Sb1 Ta1 Ti1 (I4/mmm, No. 139) by r2SCAN+SOC => formation energy from the elements -0.39 eV per atom
B1 C3 Sc4 Ta2 (P1, No. 1) by MS-B86bl (remark: doubtful: it includes the strain energy of another functional's geometry) => formation energy from the elements -0.52 eV per atom
Ag1 W6 (C2/m, No. 12) by PBEsol => formation energy from the elements 0.33 eV per atom
Al1 Ga1 S1 Se1 Te1 (P1, No. 1) by MS2 (remark: doubtful: it includes the strain energy of another functional's geometry) => formation energy from the elements -0.69 eV per atom
Pt3Pd2Zn4 (P-3m1) by PET-MAD-S 1.6 (machine-learned potential) => formation energy from the elements -0.54 eV per atom
Al2 Hf2 Ni3 Pd1 (P3m1, No. 156) by PBEsol => formation energy from the elements -0.69 eV per atom
ordered NbTe1.5Se1.5 (Pm, No. 6) by r2SCAN+D3(BJ) => formation energy from the elements -0.56 eV per atom
Br1 Cl2 Sc1 (C2/m, No. 12) by rev-vdW-DF2 => formation energy from the elements -2.21 eV per atom